First-principles data

Cd₂SbAs₂Cl (C2/c), temperature: 300 | PET-OMAD, anharmonic (SCPH), static frequency at 300 K, on a structure that the potential relaxed and DFT didn't | static frequency of the lowest optical mode at Γ at 300 K by SCPH in a learned potential 27 cm⁻¹